Calculated properties

Q: What does PBEsol ΔSCF on r2SCAN+rVV10 geometries give for a Mo atom (bonded to O and 4 Cl, and to 2 Ir of the surface) of intact adsorbed MoOCl4 on Ir(111) (clean surface) (surface coverage 0.98 nm⁻²) (remark: not checked against measurements; partly dissociated, with a bond stretched by over 18%; at best metastable, as a reacted form is lower; less sure for a transition metal in a compound)?
A: The shift in molybdenum 3d5/2 binding energy, after addition of the substrate's work function before adsorption, from that of molybdenum bonded to O and 4 Cl in MoOCl4 vapour is -4.68 eV.

Q: What does HSE06 give for an O vacancy with added N near the interface of amorphous HfO2 on amorphous In2O3 (6.5 Å into the amorphous In2O3 from interface 1) (remark: one site in one model)?
A: The integrated spin density in charge state +4 is 1 μ_B, the nearest-neighbor distance of the N atom, to O, charge state +4 is 1.315 angstrom, the IAO-based partial atomic charge on N at total charge +4 is 0.12 e and the Hirshfeld spin population of the most spin-polarized atom, N, charge state +4 is 0.49 μ_B.

Task: estimate the LAK on r2SCAN geometries result for an O atom (bonded to 1 In and 3 Zn; 3.15 Å from the defect) at interstitial H (charge -1; as a hydroxyl; nearest metals In at 2.5 Å, Ga at 2.5 Å, Ga at 2.6 Å, Zn at 2.6 Å and In at 3.1 Å) in a-InGaZnO4 at a low density of 5.53 g/cm³ (remark: such values missed their lab check; a learned potential made the glass; metals trap two of the electrons, and in HSE06 such forms are almost never as stable as charge +1; includes a lasting rearrangement of the glass).
Answer: ¹⁷O quadrupolar coupling constant C_Q 2.18 MHz

Task: estimate the scalar-relativistic r2SCAN result for a neutral Sc atom interacting with a neutral Fe atom in vacuum (screened-to-unscreened ratio of the internuclear potential, for the lowest state found) (remark: not checked against measurements).
Answer: screening function at an interatomic distance of 1.8 Å -0.000507

Task: estimate the r²SCAN result for interstitial O near the interface of SiO2 on Si(001) under 1.5% biaxial compression (8.1 Å into the Si from interface 1, bonded to 2 Si at charge 0, Fermi level at the VBM of Si, against O2 molecules) (remark: one site in one model; not converged with the cell's size; not checked against measurements).
Answer: ΔEf, charge state 0 -2.90 eV

Task: estimate the scalar-relativistic r2SCAN result for a neutral Te atom interacting with a neutral Pb atom in vacuum (lowest state found, E(AB) − E(A) − E(B)) (remark: not checked against measurements).
Answer: V(r = 0.4 Å) 9108.5 eV, V(r = 0.45 Å) 6404.9 eV, V(r = 0.5 Å) 4663.8 eV, V(r = 0.6 Å) 2630.9 eV, V(r = 0.7 Å) 1534.1 eV and V(r = 0.8 Å) 935.2 eV

Q: What does ωB97M-V//ωB97X-D3(BJ) give for the gas-phase ion-pair formation e⁻ + MgMe(OH) → MgMe⁺ + OH⁻ + e⁻ (remark: not checked against measurements)?
A: The thermodynamic energy threshold E_thr at 0 K is 9.60 eV.

Task: estimate the HSE06-D3(BJ)//r2SCAN+rVV10 result for the ligand transfer F* + Zn(CH3)2 → CH3* + ZnF(CH3), which hands CH3 to a top Hf atom (originally bonded to 5 F and 3 O) on fluorinated (-111)-oriented slab of monoclinic HfO2 with 18.3 × 10¹⁴ fluorine atoms per cm² (1.31 nm² supercell) (remark: not checked against measurements; the starting site has a lower form; the surface is metastable, as it has a lower form).
Answer: binding energy of the reactant on the surface before reaction (negative if bound) -0.51 eV, overall reaction energy, separated reactants to separated products 1.13 eV, reaction energy with products still adsorbed, relative to the separated reactants -0.71 eV and energy to desorb the gaseous product 1.84 eV